Within GGA-PBEsol, Nb2Mn3Sn intermetallic in R-3m, rhombohedral is found to have a volume of 15 Å³ per atom.

Within SOGGA, Mg3Zn2Sn intermetallic in P4/mmm, tetragonal (remark: without LO-TO splitting) is found to have a highest zone-center phonon frequency of 237 cm⁻¹.

LaLuCu2O2Se2 in P4mm was studied in HSE, where its calculated band gap equals 2.1 eV.

ilmenite-type zinc metasilicate (uniaxial strain ∥ [1-100]: -1.5%) was studied in MACE-MPA-0 (machine-learned potential), where its energy relative to the unstrained cell equals 1.851 meV/atom and its uniaxial stress, positive in tension equals -4.202 GPa.